First-principles data

## orthorhombic NaH2I (Pmmn, #59)
AM05 results
remark: doubtful: it includes the strain energy of another functional's geometry
enthalpy of formation: -0.63 eV per atom

## ZnGeO3 (Amm2)
HSE06 results
enthalpy of formation: -1.65 eV per atom

## orthorhombic Ni6FeSb (Cmmm, #65)
PET-OMat-S (machine-learned potential) results
enthalpy of formation: -0.07 eV per atom

## tetragonal ZrNb2CN2 (I4mm, #107)
PET-MAD-S 1.6 (machine-learned potential) results
enthalpy of formation: -1.28 eV per atom

## monoclinic zinc pyroarsenate (C2/c, #15)
r²SCAN+rVV10 results
enthalpy of formation: -1.52 eV per atom

## tetragonal KAu2P2 (I4/mmm, #139)
PBEsol results
enthalpy of formation: -0.18 eV per atom

## tetragonal ScB3N4 (P-4m2, #115)
optB86b-vdW results
enthalpy of formation: -1.00 eV per atom

## trigonal W2Mo2SSe7 (P3m1, #156)
HSE06 results
remark: doubtful: it includes the strain energy of another functional's geometry
enthalpy of formation: -0.70 eV per atom

## CoMn3B2 (Fmm2)
HSE06 results
remark: doubtful
enthalpy of formation: -0.02 eV per atom

## Ta2W3 (R-3m)
HSE06 results
enthalpy of formation: -0.08 eV per atom

## argyrodite Li6PO5Br
SevenNet-l3i5 (machine-learned potential) results
enthalpy of formation: -2.16 eV per atom

## orthorhombic EuMg2Ag (Cmcm, #63)
r2SCAN results
enthalpy of formation: -0.23 eV per atom

## Al3BN2P2 (P-4m2)
HSE06 results
remark: doubtful: it includes the strain energy of another functional's geometry
enthalpy of formation: -0.84 eV per atom

## rhombohedral In4P3Sb (R3m, #160)
HSE06 results
enthalpy of formation: -0.26 eV per atom

## orthorhombic CuPtAl2 (Cmmm, #65)
r²SCAN+SOC results
enthalpy of formation: -0.63 eV per atom

## triclinic B6N2P2SbAs (P1, #1)
r²SCAN-L results
remark: doubtful: it includes the strain energy of another functional's geometry
enthalpy of formation: -0.16 eV per atom

## orthorhombic InGaPAs (Pmm2, #25)
r2SCAN results
enthalpy of formation: -0.41 eV per atom

## rhombohedral GaGeAs (R-3m, #166)
r2SCAN results
enthalpy of formation: -0.22 eV per atom

## rhombohedral CsLi2RhCl6 (R-3, #148)
MACE-MPA-0 (machine-learned potential) results
enthalpy of formation: -1.51 eV per atom

## orthorhombic Nb2WCN2 (Amm2, #38)
PET-OMat-S (machine-learned potential) results
enthalpy of formation: -0.63 eV per atom

## rhombohedral Al5NAs4 (R3m, #160)
PBEsol results
enthalpy of formation: -0.38 eV per atom

## cubic MnNi7 (Fm-3m, #225)
HSE06 results
enthalpy of formation: -0.13 eV per atom

## orthorhombic Ga2AlP2Sb (Imm2, #44)
r2SCAN results
enthalpy of formation: -0.41 eV per atom

## HfRhCuAl (F-43m)
LDA results
enthalpy of formation: -0.64 eV per atom